With HSE06 ΔSCF, we obtain for an added Sb atom (bonded to 2 O at 1.94 to 1.95 Å and 1 Si at 2.62 Å; 1.7 Å into the amorphous SiO2 from the interface) at a Si dangling bond (backed by two O and one Si) with Sb in place of the Si (charge 0; 1.7 Å into the amorphous SiO2 from the interface) in a stack of Si(110)–SiO₂ interface (remark: atoms' shifts narrowly missed their lab check; one small model of the interface) a difference of the Sb 3d binding energy from that of gaseous SbH3 (the solid's counted from the valence band maximum of Si, and the gas's from the vacuum level) of -6.44 eV.